Simulation summary

| crystal | symmetry | functional | remark | alloy formation enthalpy from the Pm-3m parent compounds NaSn3 and NaBi3 [meV atom⁻¹] |
|---|---|---|---|---|
| BiNa2Sn5 | I4/mmm, no. 139 | r2SCAN | doubtful: the cell and its end members may not have kept one structure | -2.829 |